Computed values

According to DFT-r2SCAN, an O atom (bonded to 2 Ga and 1 Zn; 3.70 Å from the defect) at interstitial H (charge -1; as H on metal; nearest metals Zn at 1.7 Å, In at 2.0 Å, Zn at 2.1 Å, Ga at 2.7 Å and Ga at 3.4 Å) in a-InGaZnO4 (cooling rate 270 K/ps) (remark: such values missed their lab check; a learned potential made the glass; usually not the lowest form at this charge) has a ¹⁷O quadrupolar coupling constant C_Q of 6.16 MHz and an EFG tensor asymmetry of 0.33.